First-principles data

| formula | space group | case | method | remark | result |
|---|---|---|---|---|---|
| monoclinic rubidium disilicate | C2/c, no. 15 | conduction-band electrons | HSE06 with spin–orbit coupling | - | maximum power factor per unit relaxation time (PF/τ) at 600 K 8.0 ×10¹⁰ W/(m K² s) |
| hexagonal antiperovskite Ba3BiN | - | conduction-band electrons | HSE06 with spin–orbit coupling | - | peak τ-scaled power factor σS²/τ at 300 K under the constraint abs(S) ≥ 100 μV K⁻¹ 6.3 ×10¹⁰ W/(m K² s); peak τ-scaled power factor σS²/τ at 600 K under the constraint abs(S) ≥ 100 μV K⁻¹ 31 ×10¹⁰ W/(m K² s) |
| trigonal MgSb4Te7 | P-3m1, no. 164 | conduction-band electrons | r2SCAN with spin–orbit coupling | The undoped crystal's own electrons and holes change the coefficient by 10 μV/K or more up to 10¹⁸ per cm³ at 300 K, up to 10¹⁹ at 600 K and up to 10¹⁹ at 900 K, and the second set's often at heavier doping and lower temperature too. Those values hang on the gap, and on giving electrons and holes the same relaxation time. r2SCAN can close a real gap. HSE06 gives these bands a gap of 0.12 eV | maximum power factor per unit relaxation time (PF/τ) at 300 K 5.8 ×10¹⁰ W/(m K² s); maximum power factor per unit relaxation time (PF/τ) at 600 K 19 ×10¹⁰ W/(m K² s) |
| triclinic BaSrYNbO6 | P-1, no. 2 | p-type transport | r2SCAN with spin–orbit coupling | - | maximum power factor per unit relaxation time (PF/τ) at 900 K 37 ×10¹⁰ W/(m K² s) |
| monoclinic ordered Bi2Se2.5S0.5 | C2/m, no. 12 | p-type transport | r2SCAN with spin–orbit coupling | The undoped crystal's own electrons and holes change the coefficient by 10 μV/K or more up to 10²⁰ per cm³ at 300 K, up to 10²¹ at 600 K and up to 10²¹ at 900 K, and the second set's often at heavier doping and lower temperature too. Those values, of which some even have their sign reversed, hang on the overlap, and on giving electrons and holes the same relaxation time. r2SCAN can close a real gap. HSE06 gives these bands a gap of 0.07 eV | maximum power factor per unit relaxation time (PF/τ) at 300 K 11 ×10¹⁰ W/(m K² s); maximum power factor per unit relaxation time (PF/τ) at 600 K 25 ×10¹⁰ W/(m K² s); maximum power factor per unit relaxation time (PF/τ) at 900 K 20 ×10¹⁰ W/(m K² s) |
| monoclinic Na4Ti5O12 | C2/m, no. 12 | p-type transport | HSE06 with spin–orbit coupling | - | maximum power factor per unit relaxation time (PF/τ) at 600 K 20 ×10¹⁰ W/(m K² s); maximum power factor per unit relaxation time (PF/τ) at 900 K 28 ×10¹⁰ W/(m K² s) |
| BiSbTe3 | R3m | electrons | r2SCAN with spin–orbit coupling | The undoped crystal's own electrons and holes change the coefficient by 10 μV/K or more up to 10¹⁹ per cm³ at 300 K, up to 10¹⁹ at 600 K and up to 10²⁰ at 900 K, and the second set's often at heavier doping and lower temperature too. Those values, of which some even have their sign reversed, hang on the gap, and on giving electrons and holes the same relaxation time. r2SCAN usually makes a gap too narrow. HSE06 gives these bands a gap of 0.06 eV | peak τ-scaled power factor σS²/τ at 900 K under the constraint abs(S) ≥ 100 μV K⁻¹ 34 ×10¹⁰ W/(m K² s) |
| Na3InCl6 | P-31c | holes | r2SCAN with spin–orbit coupling | The holes are so heavy that they may hop rather than move in bands, which the calculation assumes | maximum power factor per unit relaxation time (PF/τ) at 300 K 7.0 ×10¹⁰ W/(m K² s); maximum power factor per unit relaxation time (PF/τ) at 600 K 7.5 ×10¹⁰ W/(m K² s); maximum power factor per unit relaxation time (PF/τ) at 900 K 7.9 ×10¹⁰ W/(m K² s) |
| melilite-type Ba2ZnGe2OS6 | - | p-type transport | r2SCAN with spin–orbit coupling | - | maximum power factor per unit relaxation time (PF/τ) at 600 K 16 ×10¹⁰ W/(m K² s); maximum power factor per unit relaxation time (PF/τ) at 900 K 17 ×10¹⁰ W/(m K² s) |
| CaFe2O4-type BaLa2O4 | - | p-type transport | HSE06 with spin–orbit coupling | - | maximum power factor per unit relaxation time (PF/τ) at 300 K 8.0 ×10¹⁰ W/(m K² s); maximum power factor per unit relaxation time (PF/τ) at 600 K 13 ×10¹⁰ W/(m K² s); maximum power factor per unit relaxation time (PF/τ) at 900 K 14 ×10¹⁰ W/(m K² s) |
| Bi3InSn2Se8 | C2/m | holes | HSE06 with spin–orbit coupling | - | maximum power factor per unit relaxation time (PF/τ) at 300 K 9.1 ×10¹⁰ W/(m K² s); maximum power factor per unit relaxation time (PF/τ) at 600 K 16 ×10¹⁰ W/(m K² s) |
| HgIn4P4S | R3m | holes | HSE06 with spin–orbit coupling | - | maximum power factor per unit relaxation time (PF/τ) at 300 K 6.7 ×10¹⁰ W/(m K² s); maximum power factor per unit relaxation time (PF/τ) at 600 K 24 ×10¹⁰ W/(m K² s); maximum power factor per unit relaxation time (PF/τ) at 900 K 46 ×10¹⁰ W/(m K² s) |
| trigonal zinc sulfide | P3m1, no. 156 | p-type transport | HSE06 with spin–orbit coupling | - | maximum power factor per unit relaxation time (PF/τ) at 300 K 8.1 ×10¹⁰ W/(m K² s); maximum power factor per unit relaxation time (PF/τ) at 600 K 25 ×10¹⁰ W/(m K² s); maximum power factor per unit relaxation time (PF/τ) at 900 K 44 ×10¹⁰ W/(m K² s) |
| monoclinic Bi3AsSe3 | P2_1/m, no. 11 | conduction-band electrons | HSE06 with spin–orbit coupling | - | maximum power factor per unit relaxation time (PF/τ) at 300 K 11 ×10¹⁰ W/(m K² s) |
| orthorhombic ScSnSe3 | Cmc2_1, no. 36 | p-type transport | HSE06 with spin–orbit coupling | - | maximum power factor per unit relaxation time (PF/τ) at 300 K 0.058 ×10¹⁰ W/(m K² s); maximum power factor per unit relaxation time (PF/τ) at 600 K 0.18 ×10¹⁰ W/(m K² s); maximum power factor per unit relaxation time (PF/τ) at 900 K 0.23 ×10¹⁰ W/(m K² s) |
| Cu2AuSbS4 | I-42m | holes | HSE06 with spin–orbit coupling | - | maximum power factor per unit relaxation time (PF/τ) at 300 K 13 ×10¹⁰ W/(m K² s); maximum power factor per unit relaxation time (PF/τ) at 600 K 41 ×10¹⁰ W/(m K² s); maximum power factor per unit relaxation time (PF/τ) at 900 K 73 ×10¹⁰ W/(m K² s) |